KLiPdAs2 (Cmcm) / r²SCAN+rVV10 / volume 21.8 Å3/atom
rhombohedral LaBN₂ (R3̄m) / r2SCAN / net spin moment 0.00 μ_B/atom
α-cadmium diphosphide / r2SCAN / net spin moment 0.00 μ_B/atom
monoclinic MgTeO₄ (P2₁/c) / r2SCAN / conduction-band effective mass 0.46 m_0
tetragonal YBi₂O₄I (P4/mmm) / r²SCAN+rVV10 / formation enthalpy -2.15 eV atom⁻¹
orthorhombic Na₂CdSe₂ (Cmc2₁) / HSE06 / computed minimum direct band gap 2.21 eV
cubic Sr₂BiAlO₆ (Fm3̄m) / r2SCAN / net spin moment 0.00 μ_B/atom
CsCdSb (P213) / PBE / net spin moment 0.00 μ_B/atom
monoclinic molybdic oxide (P2₁) / r²SCAN+rVV10 / density 4.41 g/cc / energy above the convex hull of competing phases 15 meV/atom / energy of cohesion 5.72 eV atom⁻¹; vs observed: MoO3 (Pnma): density 4.7 g/cm³ (298 K); MoO3 (rhombic, Pnma): cohesive energy 5.5367 eV per atom (0 K)
orthorhombic CuSiAsS (Pca2₁) / r2SCAN / net spin moment 0.00 μ_B/atom
tetragonal Hg₈Nb₈O₂₅Se₃ (P4̄) / r2SCAN / volume 14.2 Å3/atom
tetragonal Pd₅HgIn₄ (P4/mmm) / r2SCAN / volume 17.5 Å3/atom